r2SCAN run on Cd2HgZnS4 (space group Cm) finished: calculated minimum direct energy gap = 1.138 eV
DD-PBE0+SOC run on LaLu3Se4F4 (space group #44) finished: calculated minimum direct energy gap = 2.780 eV